Simulation summary

Sr3Bi5 (Fdd2) / r²SCAN+rVV10 / mean Bader charge (Sr) 1.39 e / mean Bader charge (Bi) -0.83 e